Simulation summary

When Cr on Mg's site in MgZnSe2 [P-4m2] (an ordered alloy) is calculated with r2SCAN+rVV10, the Cr–Se nearest-neighbour bond length for charge +2 is 2.37 Å, the Cr off-site displacement, q = +2 is 0.01 Å, the Cr–Se nearest-neighbour bond length for charge +1 is 2.45 Å, the Cr off-site displacement, q = +1 is 0.04 Å, the Cr–Se nearest-neighbour bond length for charge 0 is 2.52 Å and the Cr off-site displacement, q = 0 is 0.02 Å.